Calculated properties

Within r2SCAN+rVV10 with HSE06 band edges, Imma Zn2SnO4(011) [spinel (111)] on I-42d MgGeP2(100) is found to have a valence band step from MgGeP$_2$ to Zn$_2$SnO$_4$ of -1.04 eV and a conduction band step from MgGeP$_2$ to Zn$_2$SnO$_4$ of -0.306 eV.
Within r2SCAN+rVV10, SiS$_2$ (110)/CuGaO$_2$ (11$\bar{2}$0) is found to have a work of interfacial separation of 0.374 J m-2, a shortest distance across the interface of 2.54 Å and an interface dipole of -0.696 eV.
Ni$_2$In$_3$ (01$\bar{1}$1) on a TeO$_2$ (101) substrate was studied in r2SCAN+rVV10 with HSE06 band edges (remark: this method failed a lab check: a barrier's change between two metals on one substrate), where its φ$_{Bn}$ equals 1.99 eV and its φ$_{Bp}$ equals 2.14 eV.
Within DFT-r2SCAN, ScFeGe (P$\bar{6}$2m, #189) is found to have a B$_0$ of 111 GPa.
PtSeS/PtSe$_2$ bilayer was studied in r2SCAN+rVV10, where its binding energy per unit area equals 15.2 meV/Å², its interface spacing equals 3.33 Å and its interface dipole equals 0.155 eV.
Within r2SCAN+rVV10, Ti (10$\bar{1}$1)/CaGe$_2$O$_5$ (10$\bar{1}$) (remark: this method failed a lab check: work of separation) is found to have a work of interfacial separation of 5.42 J m-2.
Within r2SCAN+rVV10, FeNi (101)/Au (111) is found to have a work of interfacial separation of 3.21 J m-2, a shortest distance across the interface of 2.50 Å and a contact potential difference of -0.297 eV.
BaTe (100)/ZnO (10$\bar{1}$0) was studied in r2SCAN+rVV10, where its work of interfacial separation equals 1.39 J m-2, its shortest distance across the interface equals 2.54 Å and its interface dipole equals -0.884 eV.
NbGe (P2$_1$3, #198) was studied in DFT-r2SCAN, where its net magnetization equals 0.0 μB/atom.
Within r2SCAN+rVV10, NdB$_6$ (111)/Ag$_2$SeO$_4$ (001) (remark: this method failed a lab check: work of separation) is found to have a work of interfacial separation of 1.43 J m-2.
Within r2SCAN+rVV10 with HSE06 band edges, the KF (100)/BaSnO$_3$ (100) heterojunction is found to have a valence band step from BaSnO$_3$ to KF of -3.45 eV and a conduction band step from BaSnO$_3$ to KF of 2.36 eV.
Within r2SCAN+rVV10 with HSE06 band edges, the K$_3$P (0001)/WSe$_2$ (0001) heterojunction is found to have a valence band step from WSe$_2$ to K$_3$P of 0.759 eV and a conduction band step from WSe$_2$ to K$_3$P of 0.217 eV.